CuGa2AsS2 (I-4m2), under uniaxial strain of -2% in the [100] direction by r2SCAN => lowest optical phonon at the zone centre (negative if imaginary) 72.89 cm⁻¹